Calculated properties

Formula, Case, Method, Remark, Result
CH3-terminated amorphous SiO2 (4.1 Si-CH3 nm⁻²), "surface C atom (bonded to 3 H; 1.0 Å below the adsorbate-free surface's top heavy atom) beside reacted atomic F (bonded to the surface, from which CH3 came loose), coverage 0.69 per nm²", HSE06 ΔSCF on r2SCAN+rVV10 geometries, "its lab check passed, but had no case like this; one small patch, and a learned potential made the glass; other products may be lower; less sure, as electrons probably drifted into a level that the hole pulls down; about the mean of a spin-split line", "core-level C 1s binding energy (from the vacuum level of the adsorbate-free surface, calibrated to one measured line) 290.31 eV"
gaseous tetrakis(tert-butoxo)tin (Sn(OtBu)4), "C atom (bonded to O and 3 C; one of 4 alike), isolated molecule", HSE06 ΔSCF on r2SCAN+rVV10 geometries, -, "core-level C 1s binding energy (from the vacuum level, calibrated to one measured line) 291.82 eV; core-level C 1s binding-energy shift (relative to C bonded to 4 H in gaseous CH4) 0.98 eV"
hydroxylated (-111) face of monoclinic-phase HfO2 bearing 2.3 terminal and 2.3 bridging OH groups per square nanometer, "C atom (bonded to 3 H and Al; C-Al 1.95 Å) of intact adsorbed AlMe2Cl, coverage 0.76 per nm²", PBEsol ΔSCF on r2SCAN+rVV10 geometries, "its lab check passed, but had no case like this", "core-level C 1s binding energy (from the vacuum level of the adsorbate-free surface, calibrated to one measured line) 288.19 eV"
"bare NiSi(010), in the setting Pnma, whose b is the shortest axis", "C atom (in C8H13Pt; bonded to 3 H and C) of reacted Pt(MeCp)Me3 (split into C8H13Pt (on Si) and CH3 (on Si)), coverage 0.89 per nm²", PBEsol ΔSCF on r2SCAN+rVV10 geometries, "its lab check passed, but had no case like this; the thin slab distorts; the surface is metastable, as it has a lower form; other products may be lower; the hole is probably overscreened in this small cell; a charge-transfer final state, so the main line may lie higher", "core-level C 1s binding energy (from the Fermi level, calibrated to one measured line) 285.79 eV"
adsorbate-free Rh(111), "C atom (bonded to H, N and C, and to Rh of the surface; one of 2 alike) of intact adsorbed pyridine, coverage 1.01 per nm²", PBEsol ΔSCF on r2SCAN+rVV10 geometries, "its lab check passed, but had no case like this", "core-level C 1s binding energy (from the Fermi level, calibrated to one measured line) 284.88 eV"
OH-terminated amorphous InGaZnO4 (6.9 OH nm⁻²), "C atom (bonded to 3 H and N; one of 6 alike) of intact adsorbed SiH(NMe2)3, coverage 0.86 per nm²", HSE06 ΔSCF on r2SCAN+rVV10 geometries, "its lab check passed, but had no case like this; one small patch, and a learned potential made the glass; the surface is metastable, as it has a lower form; at best metastable, as a reacted form is lower", "core-level C 1s binding energy (from the vacuum level of the adsorbate-free surface, calibrated to one measured line) 290.38 eV"
adsorbate-free Ru(0001), "C atom (bonded to 2 H, C and S) of intact adsorbed HexSH, coverage 0.99 per nm²", r2SCAN ΔSCF on r2SCAN+rVV10 geometries, "its lab check passed, but had no case like this; at best metastable, as a reacted form is lower", "core-level C 1s binding energy (from the Fermi level, calibrated to one measured line) 284.96 eV"
"(2×1)-reconstructed Si(100) surface with one Si–OH and one Si–H per dimer, all Si–OH on the same side of the row", "C atom (in C4F5; bonded to 2 C and F) of reacted hexafluorobutadiene (split into C4F5 (on Si) and F (on Si)), coverage 0.85 per nm²", PBEsol ΔSCF on r2SCAN+rVV10 geometries, "its lab check passed, but had no case like this; other products may be lower", "core-level C 1s binding energy (from the vacuum level of the adsorbate-free surface, calibrated to one measured line) 292.06 eV"
"diamond(100)-(2×1), with one H on each dimer atom", surface C atom (bonded to 4 C; 0.8 Å below the surface's top heavy atom; one of 16 alike), PBEsol ΔSCF on r2SCAN+rVV10 geometries, -, "core-level C 1s binding energy (from the vacuum level, calibrated to one measured line) 288.51 eV; core-level C 1s binding-energy shift (relative to the substrate's own line) 0.03 eV"
OH-terminated amorphous Al2O3 (7.2 OH nm⁻²), "C atom (bonded to 3 H and N; C-N 1.46 Å) of intact adsorbed Mo(NMe2)4, coverage 0.90 per nm²", HSE06 ΔSCF on r2SCAN+rVV10 geometries, "its lab check passed, but had no case like this; one small patch, and a learned potential made the glass; the surface is metastable, as it has a lower form; at best metastable, as a reacted form is lower", "core-level C 1s binding energy (from the vacuum level of the adsorbate-free surface, calibrated to one measured line) 290.16 eV"
adsorbate-free Ir(111), "C atom (in CH3; bonded to 3 H, and to Ir of the surface) of the adsorbed product of the step GaMe3 → GaMe2* + Me*, coverage 0.98 per nm²", r2SCAN ΔSCF on r2SCAN+rVV10 geometries, "its lab check passed, but had no case like this; the product may have lower forms", "core-level C 1s binding energy (from the Fermi level, calibrated to one measured line) 282.70 eV"
NH2/NH-terminated β-Si3N4(0001) with 6.0 NH2 nm⁻² and 6.0 NH nm⁻², "C atom (in C13H17HfO; bonded to 3 H and C; one of 2 alike) of the adsorbed product of the step N-H* + Hf(MeCp)2Me(OMe) → N-Hf(MeCp)2(OMe)* + CH4, coverage 0.67 per nm²", r2SCAN ΔSCF on r2SCAN+rVV10 geometries, "its lab check passed, but had no case like this; the product may have lower forms", "core-level C 1s binding energy (from the vacuum level of the adsorbate-free surface, calibrated to one measured line) 289.74 eV"
bare Cu(111), "C atom (bonded to H, C and S; one of 2 alike) of intact adsorbed thiophene, coverage 1.14 per nm²", RPBE ΔSCF on r2SCAN+rVV10 geometries, "its lab check passed, but had no case like this", "core-level C 1s binding energy (from the Fermi level, calibrated to one measured line) 284.73 eV"
bare TiN (100) substrate, "C atom (bonded to 3 H and N; one of 2 alike) of intact adsorbed 1,3-dimethylimidazol-2-ylidene, coverage 0.86 per nm²", r2SCAN ΔSCF on r2SCAN+rVV10 geometries, "its lab check passed, but had no case like this; the hole is probably overscreened in this small cell", "core-level C 1s binding energy (from the Fermi level, calibrated to one measured line) 287.68 eV"
bare RuAl(110), "C atom (in CO; bonded to O, and to Ru of the surface; one of 2 alike) of reacted dicobalt hexacarbonyl tert-butylacetylene (split into C10H9Co2O4 (on Al and Ru), 2 × CO (on Ru) and H (on Ru)), coverage 1.00 per nm²", PBEsol ΔSCF on r2SCAN+rVV10 geometries, "its lab check passed, but had no case like this; other products may be lower", "core-level C 1s binding energy (from the Fermi level, calibrated to one measured line) 285.78 eV"
adsorbate-free W(110), "C atom (in C2H5; bonded to 2 H and C, and to 3 W of the surface) of reacted GaEt3 (split into C4H10Ga (on W) and C2H5 (on W)), coverage 0.88 per nm²", r2SCAN ΔSCF on r2SCAN+rVV10 geometries, "its lab check passed, but had no case like this; other products may be lower", "core-level C 1s binding energy (from the Fermi level, calibrated to one measured line) 284.99 eV"
GaAs(110) surface with every topmost Ga capped by one OH and every topmost As by one H, "C atom (in C6H18HfN3; bonded to 3 H and N; one of 6 alike) of the adsorbed product of the step O-H* + Hf(NMe2)4 → O-Hf(NMe2)3* + HNMe2, coverage 0.74 per nm²", PBEsol ΔSCF on r2SCAN+rVV10 geometries, "its lab check passed, but had no case like this; the surface is metastable, as it has a lower form; the product may have lower forms", "core-level C 1s binding energy (from the vacuum level of the adsorbate-free surface, calibrated to one measured line) 290.07 eV"
bare NiAl (110) substrate, "C atom (bonded to 3 H and N; C-N 1.44 Å) of intact adsorbed Al(NMe2)3, coverage 1.08 per nm²", r2SCAN ΔSCF on r2SCAN+rVV10 geometries, "its lab check passed, but had no case like this; the hole is probably overscreened in this small cell", "core-level C 1s binding energy (from the Fermi level, calibrated to one measured line) 285.04 eV"
gaseous (diethylamino)trimethylsilane (SiMe3(NEt2)), "C atom (bonded to 3 H and C; one of 2 alike), isolated molecule", r2SCAN ΔSCF on r2SCAN+rVV10 geometries, -, "core-level C 1s binding energy (from the vacuum level, calibrated to one measured line) 290.21 eV; core-level C 1s binding-energy shift (relative to C bonded to 4 H in gaseous CH4) -0.63 eV; initial-state part of the C 1s shift (relative to C bonded to 4 H in gaseous CH4) 0.11 eV; final-state (screening) part of the C 1s shift (relative to C bonded to 4 H in gaseous CH4) -0.74 eV"
gaseous triethylantimony (SbEt3), "C atom (bonded to 3 H and C; one of 3 alike), isolated molecule", HSE06 ΔSCF on r2SCAN+rVV10 geometries, "its lab check passed, but lacked some of these elements", "core-level C 1s binding energy (from the vacuum level, calibrated to one measured line) 290.40 eV; core-level C 1s binding-energy shift (relative to C bonded to 4 H in gaseous CH4) -0.45 eV"
adsorbate-free Mo(110), "C atom (bonded to H and 2 C, and to Mo of the surface; C-C 1.43 to 1.45 Å, C-surface Mo 2.58 Å; one of 2 alike) of intact adsorbed benzotriazole, coverage 0.89 per nm²", RPBE ΔSCF on r2SCAN+rVV10 geometries, "its lab check passed, but had no case like this", "core-level C 1s binding energy (from the Fermi level, calibrated to one measured line) 284.63 eV"
adsorbate-free Co(0001), "C atom (in C6H6N; bonded to N and 2 C, and to Co of the surface) of the adsorbed product of the step aniline → NHPh* + H* (aniline dissociates at a bond to H), coverage 1.19 per nm²", r2SCAN ΔSCF on r2SCAN+rVV10 geometries, "its lab check passed, but had no case like this; the product may have lower forms", "core-level C 1s binding energy (from the Fermi level, calibrated to one measured line) 285.34 eV"
OH-terminated m-ZrO2(-111) (4.5 bridging OH nm⁻²), "C atom (in C9H17N2O3Zr; bonded to H, 2 C and Zr; C-C 1.39 to 1.41 Å, C-Zr 2.55 Å) of the adsorbed product of the step O-Zr(C5H5)(NMe2)2* + O3 → O-Zr(NMe2)2(C5H5O3)* (earlier: ZrCp(NMe2)3 binds at O-H and loses NMe2 as HNMe2), coverage 0.75 per nm²", PBEsol ΔSCF on r2SCAN+rVV10 geometries, "its lab check passed, but had no case like this; the product may have lower forms", "core-level C 1s binding energy (from the vacuum level of the adsorbate-free surface, calibrated to one measured line) 289.65 eV"
"(111)-oriented CoSi2 with a bare surface ending in the atomic planes Si, Co, Si", "C atom (in CH3Al; bonded to 3 H and Al) of reacted AlMe3 (split into CH3Al (on Co and Si) and 2 × CH3 (on Si)), coverage 0.91 per nm²", RPBE ΔSCF on r2SCAN+rVV10 geometries, "its lab check passed, but had no case like this; other products may be lower", "core-level C 1s binding energy (from the Fermi level, calibrated to one measured line) 283.19 eV"